DFT results

Q: What does PBE0-D3(BJ) give for gaseous B(SiMe3)3?
A: The magnitude of the dipole moment is 0.10 D, the HOMO eigenvalue is -6.77 eV, the calculated HOMO-LUMO separation is 4.37 eV, the zero-point correction is 887.7 kJ/mol, the standard entropy S° at 298 K is 664 J/(mol K) and the harmonic frequency of the strongest IR band is 880 cm-1.

Q: What does ωB97M-V without VV10//ωB97X-D3(BJ) give for gaseous Ta(NtBu)(OH)2 (name: (tert-butylimido)dihydroxotantalum)?
A: The magnitude of the dipole moment is 0.38 D.

Q: What does PBE0-D3(BJ) give for gaseous NbH5?
A: The magnitude of the dipole moment is 1.55 D, the HOMO eigenvalue is -8.30 eV, the calculated HOMO-LUMO separation is 5.17 eV, the zero-point correction is 82.9 kJ/mol, the standard entropy S° at 298 K is 260 J/(mol K) and the harmonic frequency of the strongest IR band is 1785 cm-1.

Q: What does PBE0-D3(BJ) give for gaseous PF4?
A: The magnitude of the dipole moment is 0.49 D, the HOMO eigenvalue is -7.95 eV, the calculated HOMO-LUMO separation is 4.45 eV, the zero-point correction is 31.2 kJ/mol, the standard entropy S° at 298 K is 303 J/(mol K) and the harmonic frequency of the strongest IR band is 858 cm-1.

Q: What does PBE0-D3(BJ) give for gaseous SnBr2?
A: The magnitude of the dipole moment is 2.89 D, the HOMO eigenvalue is -7.69 eV, the calculated HOMO-LUMO separation is 4.48 eV, the zero-point correction is 3.4 kJ/mol, the standard entropy S° at 298 K is 326 J/(mol K) and the harmonic frequency of the strongest IR band is 241 cm-1.

Q: What does ωB97M-V without VV10//ωB97X-D3(BJ) give for gaseous ScMe3 (name: trimethylscandium)?
A: The magnitude of the dipole moment is 0.47 D.

Task: estimate the ωB97X-D3(BJ) result for gaseous RhCl2I.
Answer: permanent electric dipole moment (μ) 0.24 D

Task: estimate the scalar-relativistic r2SCAN result for a pair of neutral F and V atoms in vacuum (lowest-energy state found, μ > 0 for V(δ+) polarity).
Answer: dipole moment function μ(R) at R = 0.4 Å 1.78 D, dipole moment function μ(R) at R = 0.45 Å 1.36 D, dipole moment function μ(R) at R = 0.5 Å 0.22 D, dipole moment function μ(R) at R = 0.6 Å 0.18 D, dipole moment function μ(R) at R = 0.7 Å -1.23 D and dipole moment function μ(R) at R = 0.8 Å -2.50 D

Task: estimate the PBE0-D3(BJ) result for gaseous GaEt3(NH2Me).
Answer: magnitude of the dipole moment 4.05 D, HOMO eigenvalue -6.19 eV, calculated HOMO-LUMO separation 5.63 eV, zero-point correction 686.1 kJ/mol, standard entropy S° at 298 K 518 J/(mol K) and harmonic frequency of the strongest IR band 3012 cm-1

Task: estimate the PBE0-D3(BJ) result for gaseous SnH3(SiH3).
Answer: magnitude of the dipole moment 0.25 D, HOMO eigenvalue -8.00 eV, calculated HOMO-LUMO separation 7.64 eV, zero-point correction 116.2 kJ/mol, standard entropy S° at 298 K 306 J/(mol K) and harmonic frequency of the strongest IR band 1934 cm-1

Task: estimate the PBE0-D3(BJ) result for gaseous GaMe2(NHEt).
Answer: magnitude of the dipole moment 0.15 D, HOMO eigenvalue -6.40 eV, calculated HOMO-LUMO separation 6.06 eV, zero-point correction 404.5 kJ/mol, standard entropy S° at 298 K 424 J/(mol K) and harmonic frequency of the strongest IR band 1169 cm-1

Task: estimate the PBE0-D3(BJ) result for gaseous Fe(dmamp)2 (dmamp: 1-dimethylamino-2-methyl-2-propoxo) (remark: a ground state's spin is unsure).
Answer: magnitude of the dipole moment 2.40 D, HOMO eigenvalue -5.04 eV, calculated HOMO-LUMO separation 4.72 eV, zero-point correction 1049.4 kJ/mol, standard entropy S° at 298 K 635 J/(mol K) and harmonic frequency of the strongest IR band 3006 cm-1

Task: estimate the PBE0-D3(BJ) result for gaseous CH3C(O)CHO.
Answer: μD 1.07 D, energy of the highest occupied molecular orbital (HOMO) -7.52 eV, calculated HOMO/LUMO gap, ΔE(H-L) 4.76 eV, vibrational zero-point energy 171.4 kJ/mol and standard entropy S° at 298 K 312 J/(mol K)

Task: estimate the scalar-relativistic r2SCAN result for an isolated pair of neutral B and Hg atoms (lowest electronic state found, positive if the Hg end is positive).
Answer: dipole moment function μ(R) at R = 0.5 Å -0.38 D, dipole moment function μ(R) at R = 0.6 Å -1.51 D, dipole moment function μ(R) at R = 0.7 Å -2.11 D, dipole moment function μ(R) at R = 0.8 Å -1.20 D, dipole moment function μ(R) at R = 0.9 Å -0.59 D and dipole moment function μ(R) at R = 1 Å -0.05 D

Q: What does PBE0-D3(BJ) give for gaseous Al(CH3O)(CH3)2?
A: The μD is 0.93 D, the energy of the highest occupied molecular orbital (HOMO) is -7.53 eV, the calculated HOMO/LUMO gap, ΔE(H-L) is 7.10 eV, the vibrational zero-point energy is 296.3 kJ/mol and the standard entropy S° at 298 K is 391 J/(mol K).

Task: estimate the scalar-relativistic r2SCAN result for a pair of neutral Mn and Zr atoms in vacuum (lowest-energy state found, μ > 0 for Zr(δ+) polarity).
Answer: dipole moment function μ(R) at R = 0.25 Å 5.28 D, dipole moment function μ(R) at R = 0.3 Å 2.66 D, dipole moment function μ(R) at R = 0.35 Å 2.49 D, dipole moment function μ(R) at R = 0.4 Å 1.90 D, dipole moment function μ(R) at R = 0.45 Å 0.30 D and dipole moment function μ(R) at R = 0.5 Å -1.05 D

Task: estimate the scalar-relativistic r2SCAN result for a pair of neutral Mg and P atoms in vacuum (lowest-energy state found, μ > 0 for P(δ+) polarity).
Answer: dipole moment function μ(R) at R = 0.4 Å -0.07 D, dipole moment function μ(R) at R = 0.45 Å 0.50 D, dipole moment function μ(R) at R = 0.5 Å -1.64 D, dipole moment function μ(R) at R = 0.6 Å -1.46 D, dipole moment function μ(R) at R = 0.7 Å -1.72 D and dipole moment function μ(R) at R = 0.8 Å -1.90 D

Task: estimate the scalar-relativistic r2SCAN result for a pair of neutral Fe and Os atoms in vacuum (lowest-energy state found, μ > 0 for Os(δ+) polarity).
Answer: dipole moment function μ(R) at R = 0.3 Å -0.76 D, dipole moment function μ(R) at R = 0.35 Å -0.34 D, dipole moment function μ(R) at R = 0.4 Å -1.65 D, dipole moment function μ(R) at R = 0.45 Å -1.09 D, dipole moment function μ(R) at R = 0.5 Å -0.76 D and dipole moment function μ(R) at R = 0.6 Å 5.03 D

Q: What does scalar-relativistic r2SCAN give for a pair of neutral K and Mn atoms in vacuum (lowest-energy state found, μ > 0 for Mn(δ+) polarity)?
A: The dipole moment function μ(R) at R = 0.2 Å is -3.54 D, the dipole moment function μ(R) at R = 0.25 Å is -3.91 D, the dipole moment function μ(R) at R = 0.3 Å is -4.57 D, the dipole moment function μ(R) at R = 0.35 Å is -3.46 D, the dipole moment function μ(R) at R = 0.4 Å is -2.98 D and the dipole moment function μ(R) at R = 0.45 Å is -2.83 D.

Q: What does PBE0-D3(BJ) give for gaseous Rh(thd)(cod) (cod: 1,5-cyclooctadiene, thd: 2,2,6,6-tetramethyl-3,5-heptanedionato)?
A: The magnitude of the dipole moment is 0.44 D, the HOMO eigenvalue is -5.79 eV, the calculated HOMO-LUMO separation is 4.80 eV, the zero-point correction is 1225.0 kJ/mol, the standard entropy S° at 298 K is 659 J/(mol K) and the harmonic frequency of the strongest IR band is 1629 cm-1.

Q: What does scalar-relativistic r2SCAN give for a pair of neutral Ar and Sb atoms in vacuum (lowest-energy state found, μ > 0 for Sb(δ+) polarity)?
A: The dipole moment function μ(R) at R = 0.25 Å is 3.02 D, the dipole moment function μ(R) at R = 0.3 Å is 4.11 D, the dipole moment function μ(R) at R = 0.35 Å is 3.72 D, the dipole moment function μ(R) at R = 0.4 Å is 4.22 D, the dipole moment function μ(R) at R = 0.45 Å is -3.19 D and the dipole moment function μ(R) at R = 0.5 Å is -3.58 D.

Task: estimate the PBE0-D3(BJ) result for gaseous SiBr(NMe2)3.
Answer: magnitude of the dipole moment 2.57 D, HOMO eigenvalue -6.44 eV, calculated HOMO-LUMO separation 6.13 eV, zero-point correction 657.5 kJ/mol, standard entropy S° at 298 K 547 J/(mol K) and harmonic frequency of the strongest IR band 2992 cm-1

Task: estimate the ωB97M-V without VV10//ωB97X-D3(BJ) result for gaseous InMe3(OH2) (name: aquatrimethylindium).
Answer: magnitude of the dipole moment 2.85 D

Task: estimate the ωB97M-V without VV10//ωB97X-D3(BJ) result for gaseous BeI (name: beryllium monoiodide).
Answer: magnitude of the dipole moment 0.84 D